First-principles data

DFT (PBEsol) gives tetragonal MgCd4Se5 in I-4 an elastic constant C33 of 62.46 GPa, an elastic constant C44 of 22.19 GPa, a largest normal-mode wavenumber at the simulation cell's Brillouin-zone center of 272.4 cm-1, a VRH Poisson's ratio of 0.364, a polycrystalline P-wave velocity of 3.698 km s⁻¹ and a speed of sound (shear waves, polycrystal) of 1.711 km s⁻¹.
hybrid DFT (HSE06) gives trigonal SrLaAg2Ga2 in P-3m1 (remark: doubtful: it relaxed to a cell whose proportions differ from the given one's by over 8%) an elastic constant C33 of 54.52 GPa, an elastic constant C44 of 15.76 GPa, a VRH Poisson's ratio of 0.309, a polycrystalline P-wave velocity of 3.363 km s⁻¹, a speed of sound (shear waves, polycrystal) of 1.766 km s⁻¹ and a Debye temperature from elastic constants of 200.1 K.
DFT (PBEsol) gives trigonal SrYZn2Si2 in P-3m1 an elastic constant C33 of 92.99 GPa, an elastic constant C44 of 44.47 GPa, a free-carrier plasma energy averaged over all directions of 3.090 eV, a ħω_p,ab of 3.664 eV, a ħω_p,c of 1.339 eV and a mean ρ_0 × λ over crystal directions of 22.84 10⁻¹⁶ Ω m².
DFT (PBEsol) gives Ti3RhPt2 in P4/mmm an elastic constant C33 of 341.0 GPa, an elastic constant C44 of 86.18 GPa, a free-carrier plasma energy averaged over all directions of 5.489 eV, a ħω_p,ab of 5.251 eV, a mean ρ_0 × λ over crystal directions of 6.635 10⁻¹⁶ Ω m² and a resistivity–mean free path product in the basal plane of 6.399 10⁻¹⁶ Ω m².